A (01-12) slab of Fe₃GaHfTi (space group R3m) was studied in r2SCAN, where its specific surface energy equals 2.4 J/m^2.

Within r2SCAN, the (111) surface of MnAlN2 (space group I-42d) is found to have a specific surface energy of 1.8 J/m^2.

A (1 0 0) slab of MgO₄Sc₂ (space group Fd-3m) was studied in r2SCAN (remark: may be polar), where its specific surface energy equals 2.0 J/m^2.

A (2 0 -1) slab of Ca₂CoPd₂Si (space group C2/m) (NSP calculation) was studied in PBEsol, where its specific surface energy equals 1.2 J/m^2.

Within r2SCAN, the (20-3) surface of B4C (space group Cc) (remark: may be polar) is found to have a specific surface energy of 3.4 J/m^2.

The (111) surface of L12 CrPt3 (space group Pm-3m) was studied in r2SCAN, where its specific surface energy equals 1.9 J/m^2.

The (11-1) surface of ScSbO4 (space group P2/c) was studied in r2SCAN, where its specific surface energy equals 1.2 J/m^2.

A (0 0 1) slab of FeLa₂N₃PTi (space group P4/nmm) was studied in r2SCAN, where its specific surface energy equals 1.1 J/m^2.

The (11-20) surface of ZnGe(NH3)2(NH)S2 (space group R3) was studied in r2SCAN (remark: perhaps lowered by a distortion), where its specific surface energy equals 0.2 J/m^2.

The (101) surface of Hf2Si (space group Fddd) was studied in r2SCAN, where its specific surface energy equals 2.2 J/m^2.

Within r2SCAN, a (1 0 0) slab of IrSiTa₂ (space group P4₂/n) is found to have a specific surface energy of 2.2 J/m^2.

A (0 0 1) slab of AlMn₂Ru₂ (space group I4/mmm) was studied in r2SCAN, where its specific surface energy equals 1.4 J/m^2.

Within r2SCAN, a (1 0 0) slab of O₈Pb₂Tc₃ (space group P2/m) (remark: may be polar) is found to have a specific surface energy of 1.0 J/m^2.

The (11-22) surface of Be6AsP3 (space group P-3m1) was studied in r2SCAN, where its specific surface energy equals 0.5 J/m^2.

Within r2SCAN, a (0001) slab of Co₇H (space group R-3m) is found to have a specific surface energy of 1.2 J/m^2.

Within r2SCAN+rVV10, the (10-2) surface of LiTlBr4 (space group P21/c) is found to have a specific surface energy of 0.2 J/m^2.

Within r2SCAN, the (11-20) surface of BaCdPF (space group P63mc) is found to have a specific surface energy of 0.6 J/m^2.

Within r2SCAN, a (1 1 0) slab of AlC₄Ti₈ (space group I4/m) is found to have a specific surface energy of 2.3 J/m^2.

Within r2SCAN, a (11-22) slab of CaCo₂N₂ (space group P-3m1) is found to have a specific surface energy of 1.1 J/m^2.

Within r2SCAN, a (1 1 1) slab of CaPd₄Si₂ (space group P4₂/mnm) is found to have a specific surface energy of 1.4 J/m^2.

A (0 0 1) slab of FeGaMn₂ (space group P4/mmm) was studied in r2SCAN, where its specific surface energy equals 1.8 J/m^2.

Within r2SCAN, a (2 1 1) slab of pyrochlore Ca₂O₇Ru₂ is found to have a specific surface energy of 1.5 J/m^2.

A (11-20) slab of wurtzite CdO (space group P6₃mc) was studied in r2SCAN, where its specific surface energy equals 1.0 J/m^2. Measurements on CdO (Fm-3m) find a mean surface energy of 0.5 J/m² (rough surface enthalpy from heat of dissolution of powder, heat of solution calorimetry).

Within r2SCAN+U, a (1 0 1) slab of Cr₅La₅O₁₄ (space group C2) is found to have a specific surface energy of 1.4 J/m^2.